DFT results

According to DFT-r2SCAN, the (101) surface plane of C4Ti2V3 (C2/m) has a vacuum work function of 4.07 eV.